rhombohedral Cs$_{2}$HfCl$_{3}$I$_{3}$ (space group No. 160)
functional: DFT (PBE)
volumetric mass density: 3.990 g/cm3
mean nearest-neighbor separation: 2.933 Å
unit-cell parameter a: 8.291 Å
average distance from the Hf site to its 6 nearest neighbors: 2.669 Å

orthorhombic Cr$_{3}$Si$_{4}$As$_{2}$ (space group No. 21)
functional: DFT (PBEsol)
volumetric mass density: 6.088 g/cm3
mean nearest-neighbor separation: 2.484 Å
unit-cell parameter a: 4.493 Å
cell parameter along the b axis: 7.778 Å
length of lattice vector c: 6.526 Å
average distance from the Cr site to its 10 nearest neighbors: 2.569 Å

monoclinic MgCo$_{3}$O$_{4}$ (space group No. 6)
functional: DFT (PBEsol)
volumetric mass density: 4.984 g/cm3
mean nearest-neighbor separation: 1.910 Å
unit-cell parameter a: 5.065 Å
cell parameter along the b axis: 3.165 Å
length of lattice vector c: 5.511 Å
angle between the a and c axes of the conventional cell: 90.73 °

orthorhombic CO$_{2}$ (space group No. 56)
functional: DFT (PBEsol)
volumetric mass density: 3.037 g/cm3
mean nearest-neighbor separation: 1.365 Å
unit-cell parameter a: 3.876 Å
cell parameter along the b axis: 6.863 Å
length of lattice vector c: 7.237 Å
average distance from the C site to its 4 nearest neighbors: 1.386 Å
experimental value: CO2 (dry ice, Pa-3): density = 1560 kg/m³, or 1.56 g/cm³

cubic In$_{4}$Sb$_{3}$P (space group No. 215)
functional: DFT (PBEsol)
volumetric mass density: 5.523 g/cm3
mean nearest-neighbor separation: 2.682 Å
unit-cell parameter a: 6.360 Å
average distance from the In site to its 4 nearest neighbors: 2.756 Å

rhombohedral AgAuCd$_{2}$As$_{2}$ (space group No. 160)
functional: DFT (PBE)
volumetric mass density: 8.415 g/cm3
mean nearest-neighbor separation: 2.787 Å
unit-cell parameter a: 4.561 Å
length of lattice vector c: 22.32 Å
average distance from the As site to its 4 nearest neighbors: 2.792 Å

NbHfPb2O6 (space group R3m), at 9 GPa
functional: DFT (PBE)
volumetric mass density: 9.742 g/cm3
mean nearest-neighbor separation: 2.176 Å
min. NN distance for Pb: 2.854 Å

monoclinic Mg$_{4}$S$_{3}$Te (space group No. 8)
functional: DFT (PBEsol)
volumetric mass density: 2.678 g/cm3
mean nearest-neighbor separation: 2.488 Å
unit-cell parameter a: 15.09 Å
cell parameter along the b axis: 4.165 Å
length of lattice vector c: 7.163 Å
angle between the a and c axes of the conventional cell: 117.8 °

tetragonal perovskite BaTiO$_{3}$, at 4 GPa
functional: DFT (PBE)
volumetric mass density: 5.960 g/cm3
mean nearest-neighbor separation: 2.095 Å
min. NN distance for Ti: 1.841 Å
experimental value: BaTiO3 (perovskite, P4mm) at ambient pressure: density = 6 g/cm³ (approximate)

trigonal Cd$_{4}$S$_{3}$Se (space group No. 156)
functional: DFT (PBE)
volumetric mass density: 4.792 g/cm3
mean nearest-neighbor separation: 2.584 Å
unit-cell parameter a: 4.245 Å
length of lattice vector c: 13.87 Å
average distance from the Cd site to its 4 nearest neighbors: 2.601 Å

orthorhombic CsLiTa$_{2}$O$_{6}$ (space group No. 25)
functional: DFT (PBE)
volumetric mass density: 5.095 g/cm3
mean nearest-neighbor separation: 1.984 Å
unit-cell parameter a: 3.869 Å
cell parameter along the b axis: 7.667 Å
length of lattice vector c: 6.568 Å
average distance from the Cs site to its 12 nearest neighbors: 3.463 Å

ZnTiI6 (space group R-3)
functional: DFT (PBEsol)
volumetric mass density: 5.644 g/cm3
mean nearest-neighbor separation: 2.738 Å
unit-cell parameter a: 6.898 Å
length of lattice vector c: 18.73 Å
average distance from the I site to its 2 nearest neighbors: 2.772 Å

trigonal ReMo$_{3}$SSe$_{7}$ (space group No. 156)
functional: PBE+D3(BJ)
volumetric mass density: 7.645 g/cm3
mean nearest-neighbor separation: 2.505 Å
unit-cell parameter a: 3.248 Å
length of lattice vector c: 25.17 Å
average distance from the Re site to its 6 nearest neighbors: 2.524 Å

bcc Fe (space group Im-3m)
functional: DFT (PBEsol)
volumetric mass density: 8.569 g/cm3
mean nearest-neighbor separation: 2.413 Å
unit-cell parameter a: 2.787 Å
average distance from the Fe site to its 8 nearest neighbors: 2.413 Å
experimental value: density = 7.84 g/cm³ (Fe I), a = 2.866 Å (bcc, polycrystal, 298 K, high-purity vacuum-melted iron)

tetragonal CuCl$_{2}$ (space group No. 123)
functional: PBE+D3(BJ)
volumetric mass density: 2.980 g/cm3
mean nearest-neighbor separation: 2.247 Å
unit-cell parameter a: 4.494 Å
length of lattice vector c: 3.711 Å
average distance from the Cl site to its 2 nearest neighbors: 2.247 Å
experimental value: CuCl2 (C2/m): density = 3386 kg/m³ (298 K)

trigonal InB$_{2}$N$_{2}$Sb (space group No. 156)
functional: r²SCAN+D3(BJ)
volumetric mass density: 6.574 g/cm3
mean nearest-neighbor separation: 1.872 Å
unit-cell parameter a: 2.787 Å
length of lattice vector c: 10.75 Å
avg. 1NN shell distance (Sb site): 2.401 Å

TaSiC2 (space group P63mc)
functional: DFT (PBEsol)
volumetric mass density: 7.952 g/cm3
mean nearest-neighbor separation: 1.956 Å
unit-cell parameter a: 3.202 Å
length of lattice vector c: 10.96 Å
average distance from the Ta site to its 4 nearest neighbors: 2.070 Å

rhombohedral In (space group No. 166)
functional: DFT (PBE)
volumetric mass density: 6.826 g/cm3
mean nearest-neighbor separation: 3.237 Å
unit-cell parameter a: 3.607 Å
length of lattice vector c: 7.435 Å
average distance from the In site to its 3 nearest neighbors: 3.237 Å
experimental value: In (tetragonal, I4/mmm): density = 7.29 g/cm³ (calculated from X-ray cell)

hexagonal Ni$_{4}$MgSi (space group No. 187)
functional: DFT (PBE)
volumetric mass density: 6.781 g/cm3
mean nearest-neighbor separation: 2.361 Å
unit-cell parameter a: 4.035 Å
length of lattice vector c: 4.987 Å
average distance from the Mg site to its 11 nearest neighbors: 2.539 Å

hexagonal NaAuAs (space group No. 194)
functional: DFT (r2SCAN)
volumetric mass density: 7.199 g/cm3
mean nearest-neighbor separation: 2.736 Å
unit-cell parameter a: 4.274 Å
length of lattice vector c: 8.599 Å
average distance from the Au site to its 3 nearest neighbors: 2.468 Å

cubic Ca$_{2}$ZrSnO$_{6}$ (space group No. 225)
functional: DFT (PBEsol)
volumetric mass density: 4.790 g/cm3
mean nearest-neighbor separation: 2.191 Å
unit-cell parameter a: 8.120 Å
average distance from the Ca site to its 12 nearest neighbors: 2.871 Å

ZnSe2 (space group P-3m1)
functional: PBE+D3(BJ)
volumetric mass density: 6.340 g/cm3
mean nearest-neighbor separation: 2.575 Å
unit-cell parameter a: 3.781 Å
length of lattice vector c: 4.725 Å
min. NN distance for Zn: 2.575 Å

rhombohedral Ti$_{5}$C$_{2}$N$_{3}$ (space group No. 166)
functional: DFT (PBE)
volumetric mass density: 5.168 g/cm3
mean nearest-neighbor separation: 2.132 Å
unit-cell parameter a: 3.028 Å
length of lattice vector c: 37.08 Å
average distance from the Ti site to its 6 nearest neighbors: 2.141 Å

tetragonal BaCoSnTe$_{4}$ (space group No. 82)
functional: DFT (PBE)
volumetric mass density: 5.417 g/cm3
mean nearest-neighbor separation: 2.780 Å
unit-cell parameter a: 8.789 Å
length of lattice vector c: 6.550 Å
average distance from the Te site to its 2 nearest neighbors: 2.712 Å

tetragonal Cu$_{3}$Ag$_{3}$Sn$_{2}$ (space group No. 99)
functional: DFT (r2SCAN)
volumetric mass density: 9.296 g/cm3
mean nearest-neighbor separation: 2.742 Å
unit-cell parameter a: 3.287 Å
length of lattice vector c: 12.43 Å
avg. 1NN shell distance (Ag site): 2.862 Å

rhombohedral Hg$_{2}$PF (space group No. 160), at 3 GPa
functional: DFT (PBEsol)
volumetric mass density: 10.33 g/cm3
mean nearest-neighbor separation: 2.477 Å
min. P–1NN distance: 2.456 Å
longest P bond length in the first coordination shell: 2.514 Å
ΔV/V$_{0}$: -21.55 %

zinc-blende HgSe, (001)-plane biaxial strain: +4.5%
functional: DFT (PBEsol)
volumetric mass density: 7.931 g/cm3
mean nearest-neighbor separation: 2.677 Å
min. Hg–1NN distance: 2.677 Å
longest Hg bond length in the first coordination shell: 2.677 Å
ε$_{⊥}$ (normal to the (001) plane): -7.078 %
experimental value: unstrained HgSe (sphalerite, F-43m): density = 8.25 g/cm³

tetragonal GeZrTi$_{2}$O$_{8}$ (space group No. 119)
functional: DFT (PBEsol)
volumetric mass density: 4.629 g/cm3
mean nearest-neighbor separation: 1.832 Å
unit-cell parameter a: 6.512 Å
length of lattice vector c: 6.556 Å
average distance from the Ge site to its 8 nearest neighbors: 2.181 Å

orthorhombic Sb$_{2}$PClI$_{2}$ (space group No. 26)
functional: PBE+D3(BJ)
volumetric mass density: 5.240 g/cm3
mean nearest-neighbor separation: 2.797 Å
unit-cell parameter a: 4.000 Å
cell parameter along the b axis: 10.39 Å
length of lattice vector c: 8.595 Å
average distance from the P site to its 3 nearest neighbors: 2.607 Å

CaPb2PSb (space group P3m1)
functional: DFT (PBEsol)
volumetric mass density: 6.781 g/cm3
mean nearest-neighbor separation: 2.891 Å
unit-cell parameter a: 4.223 Å
length of lattice vector c: 9.629 Å
avg. 1NN shell distance (Pb site): 3.013 Å

BP (space group Fmm2)
functional: rev-vdW-DF2
volumetric mass density: 2.118 g/cm3
mean nearest-neighbor separation: 1.852 Å
unit-cell parameter a: 3.214 Å
cell parameter along the b axis: 7.346 Å
length of lattice vector c: 5.552 Å
min. NN distance for B: 1.852 Å
experimental value: BP (sphalerite, F-43m): density = 2.97 g/cm³ (theoretical (X-ray) density)

trigonal AgAuCuBi (space group No. 156)
functional: DFT (PBEsol)
volumetric mass density: 12.55 g/cm3
mean nearest-neighbor separation: 2.731 Å
unit-cell parameter a: 3.163 Å
length of lattice vector c: 8.811 Å
average distance from the Bi site to its 12 nearest neighbors: 3.090 Å